PET-MAD (a learned potential) predicts that As diffusion via the O–Si⁴⁺–S_O path at the Si(110)/SiO₂ interface (ε = -5.0%, model E, site 20, ∠Si–O–Si = 148°, 132°) has a formation energy relative to the atom in crystalline Si of 5.01 eV and an energy change in the hop of -1.03 eV.
r2SCAN (CP2K, on a learned potential's structure) gives a Σ = 9 (221) coincidence site lattice boundary in pure molybdenum a specific resistance of 0.7724 fΩ m².
r2SCAN gives a Σ5(210) grain boundary in Cu with Si for its tight atom, in a 2-fold cell a segregation energy per defect of -0.0250 eV, a boundary energy of 0.994 J/m², an excess volume of 0.784 Å and a specific resistance of 0.3419 fΩ m².
LDA (SIESTA, unrelaxed, basis: double-ζ polarised, transmission mesh ang: 130) gives a coincidence site lattice grain boundary in rhodium (Σ = 17, (410) boundary plane) a specific resistance of 0.415 fΩ m².